With PBEsol, we obtain for LiTaO3 (Cmcm) an E − E(R3c) of 190.2 meV atom⁻¹. With PW91, we obtain for LiNbO3 (C2/m) (remark: doubtful: it includes the strain energy of another functional's geometry) an E − E(R3c) of 41.96 meV atom⁻¹.